With r2SCAN+D3(BJ), we obtain for W3VS6Te2 [Imm2] a volume of 20 Å³/atom.